DFT results

Crystal	Space group	Case	Theory	Specific surface energy [J/m2]
niobium nickel arsenide (NbNiAs)	Pnma, no. 62	(101) slab, without spin polarization	PBEsol	1.89
TiW₄SiB₂(101)	I4/mcm, no. 140	-	r2SCAN	3.44